DFT results

With RPBE on r2SCAN geometries, we obtain for Ga diffusion by exchange with a vacancy in hexagonal NTa (space group P-62m, no. 189) (substitutional on the Ta site, paired with V_Ta) (remark: not checked against measurements; may not be converged with the cell's size) a solute-vacancy binding energy (positive if they attract) of 0.01 eV.

Calculations on vanadium diffusion by exchange with a vacancy in tetragonal NTi2 (space group P4_2/mnm, no. 136) (substitutional on the Ti site, paired with V_Ti) with DFT-r2SCAN (remark: not checked against measurements) yield a solute-vacancy binding energy (positive if they attract) of 0.15 eV.

Calculations on Mo diffusion by exchange with a vacancy in cubic AlRh (space group Pm-3m, no. 221) (substitutional on the Rh site, paired with V_Rh) with optB86b-vdW on r2SCAN geometries (remark: not checked against measurements) yield a solute-vacancy binding energy (positive if they attract) of -0.06 eV.

Calculations on Mn diffusion by exchange with a vacancy in cubic CNb (space group Fm-3m, no. 225) (substitutional on the Nb site, paired with V_Nb) with RPBE on r2SCAN geometries (remark: not checked against measurements; the ideal crystal is unstable in this method) yield a solute-vacancy binding energy (positive if they attract) of 0.15 eV.

Calculations on Sn migration by the vacancy mechanism in Ti3SiC2 (space group P63/mmc) (on Si's site, paired with a vacancy of Si) with optB86b-vdW on r2SCAN geometries (remark: not checked against measurements) yield a solute-vacancy binding energy (positive if they attract) of 0.02 eV.

With optB86b-vdW on r2SCAN geometries, we obtain for La migration by the vacancy mechanism in NiAl (space group Pm-3m) (on Al's site, paired with a vacancy of Al) (remark: not checked against measurements; the host rearranges differently round the pair and the lone vacancy) a solute-vacancy binding energy (positive if they attract) of 1.76 eV.

With RPBE on r2SCAN geometries, we obtain for Cd diffusion by exchange with a vacancy in tetragonal Al3Ti (space group I4/mmm, no. 139) (substitutional on the Al site, paired with V_Al) (remark: not checked against measurements; the host rearranges differently round the pair and the lone vacancy; in the lowest pair an atom of Ti has filled the Al vacancy and left its own site empty) a solute-vacancy binding energy (positive if they attract) of 0.19 eV.

Calculations on Na migration by the vacancy mechanism in PtAl2 (space group Fm-3m) (on Al's site, paired with a vacancy of Al) with RPBE on r2SCAN geometries (remark: not checked against measurements) yield a solute-vacancy binding energy (positive if they attract) of 0.36 eV.

Calculations on Ni diffusion by exchange with a vacancy in cubic Mo3Si (space group Pm-3n, no. 223) (substitutional on the Mo site, paired with V_Mo) with RPBE on r2SCAN geometries (remark: not checked against measurements) yield a solute-vacancy binding energy (positive if they attract) of 0.39 eV.

Calculations on Ni diffusion by exchange with a vacancy in tetragonal Al3Nb (space group I4/mmm, no. 139) (substitutional on the Al site, paired with V_Al) with RPBE on r2SCAN geometries (remark: not checked against measurements) yield a solute-vacancy binding energy (positive if they attract) of -0.21 eV.

Calculations on Mo diffusion by exchange with a vacancy in cubic RuSi (space group Pm-3m, no. 221) (substitutional on the Si site, paired with V_Si) with optB86b-vdW on r2SCAN geometries (remark: not checked against measurements) yield a solute-vacancy binding energy (positive if they attract) of 0.24 eV.

With RPBE on r2SCAN geometries, we obtain for Y diffusion by exchange with a vacancy in cubic AlIr (space group Pm-3m, no. 221) (substitutional on the Al site, paired with V_Al) (remark: not checked against measurements) a solute-vacancy binding energy (positive if they attract) of 0.03 eV.

Calculations on Ta diffusion by exchange with a vacancy in trigonal CW2 (space group P-31m, no. 162) (substitutional on the W site, paired with V_W) with RPBE on r2SCAN geometries (remark: not checked against measurements) yield a solute-vacancy binding energy (positive if they attract) of 0.05 eV.

Calculations on vanadium diffusion by exchange with a vacancy in hexagonal CMo (space group P-6m2, no. 187) (substitutional on the Mo site, paired with V_Mo) with optB86b-vdW on r2SCAN geometries (remark: not checked against measurements) yield a solute-vacancy binding energy (positive if they attract) of 0.10 eV.

Calculations on Ti migration by the vacancy mechanism in ScAl (space group Pm-3m) (on Al's site, paired with a vacancy of Al) with RPBE on r2SCAN geometries (remark: not checked against measurements) yield a solute-vacancy binding energy (positive if they attract) of -0.05 eV.

With DFT-r2SCAN, we obtain for Pd diffusion by exchange with a vacancy in hexagonal MoP (space group P-6m2, no. 187) (substitutional on the Mo site, paired with V_Mo) (remark: not checked against measurements; a structure wasn't relaxed in its final electronic state) a solute-vacancy binding energy (positive if they attract) of 0.23 eV.

Calculations on Na diffusion by exchange with a vacancy in hexagonal AlNTi2 (space group P6_3/mmc, no. 194) (substitutional on the Al site, paired with V_Al) with RPBE on r2SCAN geometries (remark: not checked against measurements) yield a solute-vacancy binding energy (positive if they attract) of -0.02 eV.

With PBEsol on r2SCAN geometries, we obtain for Zn migration by the vacancy mechanism in RuTi (space group Pm-3m) (on Ti's site, paired with a vacancy of Ti) (remark: not checked against measurements; may not be converged with the cell's size) a solute-vacancy binding energy (positive if they attract) of -0.37 eV.

With optB86b-vdW on r2SCAN geometries, we obtain for Os diffusion by exchange with a vacancy in trigonal NNb2 (space group P-31m, no. 162) (substitutional on the Nb site, paired with V_Nb) (remark: not checked against measurements) a solute-vacancy binding energy (positive if they attract) of 0.51 eV.

Calculations on Os diffusion by exchange with a vacancy in cubic CTa (space group Fm-3m, no. 225) (substitutional on the C site, paired with V_C) with optB86b-vdW on r2SCAN geometries (remark: not checked against measurements) yield a solute-vacancy binding energy (positive if they attract) of 0.12 eV.

Calculations on Au diffusion by exchange with a vacancy in hexagonal NbSi2 (space group P6_222, no. 180) (substitutional on the Si site, paired with V_Si) with RPBE on r2SCAN geometries (remark: not checked against measurements) yield a solute-vacancy binding energy (positive if they attract) of 0.21 eV.

Calculations on Ru migration by the vacancy mechanism in Mo3Al (space group Pm-3n) (on Mo's site, paired with a vacancy of Mo) with optB86b-vdW on r2SCAN geometries (remark: not checked against measurements) yield a solute-vacancy binding energy (positive if they attract) of 0.34 eV.

With optB86b-vdW on r2SCAN geometries, we obtain for Bi diffusion by exchange with a vacancy in orthorhombic Si2Zr (space group Cmcm, no. 63) (replacing Si, paired with a vacancy on the Si sublattice, axis lengths c < a < b) (remark: not checked against measurements) a solute-vacancy binding energy (positive if they attract) of 0.45 eV.

Calculations on Pt migration by the vacancy mechanism in WC (space group P-6m2) (on W's site, paired with a vacancy of W) with PBEsol on r2SCAN geometries (remark: not checked against measurements) yield a solute-vacancy binding energy (positive if they attract) of 0.92 eV.